TiO2(001) (anatase, hydroxylated, terminal OH at 4.7 nm⁻²), surface Ti atom (bonded to 5 O, and to O of the adsorbate; 1.5 Å below the adsorbate-free surface's top heavy atom) beside the adsorbed product of the step O-TiBr3* + H2O → O-TiBr2(OH)* + HBr (earlier: TiBr4 binds at O-H and loses Br as HBr), coverage 0.78 per nm²
functional: HSE06 ΔSCF on r2SCAN+rVV10 geometries
remark: its lab check passed, but had no case like this; the real surface's full reconstruction is left out; its calibration, in a metal, may not carry over; the product may have lower forms; less sure, as electrons probably drifted into a level that the hole pulls down; less sure for a transition metal in a compound
BE(Ti 2p3/2) relative to E_vac of the surface prior to adsorption (single-line experimental calibration): 463.91 eV

bare TiN (100) substrate, surface Ti atom (bonded to 5 N, and to O and Al of the adsorbate; 0.1 Å below the adsorbate-free surface's top heavy atom) beside the adsorbed product of the step AlMe2(OiPr) → AlMe(OiPr)* + Me*, coverage 0.86 per nm²
functional: r2SCAN ΔSCF on r2SCAN+rVV10 geometries
remark: its lab check passed, but had no case like this; the program warned about the relaxation's electronic state; its calibration, in a metal, may not carry over; the product may have lower forms
Ti 2p3/2 core-level binding energy (CLBE, Fermi-level reference, aligned to one measured peak): 454.50 eV